{"formula": "MgNi2O5", "sg": "Cmcm", "case": "no spin", "xc": "GAM", "remark": "doubtful: it includes the strain energy of another functional's geometry", "energy with respect to the ferromagnetically initialized state [meV per Ni atom]": 149.9}